DFT results

formula  symmetry  system  method  remark  result
alpha-quartz silicon(IV) oxide  P3_221  complex formed by Ga on the Si site and P on the Si site, charge -1, spin 1/2, about C1 symmetry, nucleus: O with 1 Si at 1.61 Å and 1 P at 1.69 Å, 1.69 Å from the atom with the most spin  hybrid DFT (HSE06)  this charge is never the stable one  isotropic part of the ¹⁷O hyperfine tensor -151 MHz; ¹⁷O dipolar hyperfine coupling T (A∥ = a_iso + 2T) -28.0 MHz; ¹⁷O quadrupole coupling constant -6.05 MHz; EFG asymmetry (Vxx − Vyy)/Vzz 0.48; Voronoi spin population of the atom 0.174 electrons; integrated s spin density inside the atomic PAW sphere 0.017 electrons
monoclinic HfO2  P21/c  Al on Hf's site next to N on O's site, charge +1, spin 1/2, on the O site with 3 Hf at a mean 2.08 Å, about C1 symmetry, nucleus: O with 3 Hf at 2.06 to 2.11 Å, 2.62 Å from the atom with the most spin  r2SCAN on HSE06 geometries  this charge is never the stable one; in a test radical the isotropic part was over 25% off the all-electron value  isotropic part of the ¹⁷O hyperfine tensor -7.35 MHz; ¹⁷O dipolar hyperfine coupling T (A∥ = a_iso + 2T) -3.13 MHz